Calculated properties

Crystal & System & Method & Remark & ¹⁷O quadrupole coupling C_Q (eQV_zz/h) [MHz] \\
\hline
a-InGaZnO$_{4}$ cooled at a rate of 3 × 10¹² K/s & O atom (bonded to 2 In and 1 Ga; 2.77 Å from the defect) at an O vacancy holding one H (charge +1; as H on metal; the missing O was bonded to 1 Ga and 2 Zn; nearest metals Ga at 1.5 Å, Zn at 2.0 Å, Zn at 2.6 Å, Ga at 2.9 Å and Ga at 2.9 Å) & HSE06 on r2SCAN geometries & such values missed their lab check; a learned potential made the glass; includes a lasting rearrangement of the glass & 4.81 \\